Calculations on Mg4Au2In (space group R-3m, rhombohedral) with r2SCAN+SOC (remark: doubtful: it includes the strain energy of another functional's geometry) yield a formation energy of -0.43 eV per atom.